First-principles data

VRuFePt in Pmmm, neutral Fe-on-Ru antisite, 32-atom cell, from the pure elements; r2SCAN+rVV10 (remark: doubtful: it includes the strain energy of another functional's geometry); formation energy 0.0 eV
Zr2V3Ir in P63/mmc, #194, neutral vanadium on the iridium site, 36-site supercell, all Δμ = 0 relative to the elemental phases; PET-MAD-S 1.6 (machine-learned potential); formation energy 2.8 eV